First-principles data

silicon adatom on silicon-precovered iridium (111) (7.8 × 10¹⁴ preadsorbed atoms/cm²), surface cell area 1.03 nm² by rev-vdW-DF2 → minimum adsorbate–surface Si–Ir distance 2.44 Å, shortest Si_ads–Si_surf distance 2.63 Å